First-principles data

Crystal; Symmetry; Theory; E_form [eV/atom]
V2CuGa; Ama2; r2SCAN; -0.01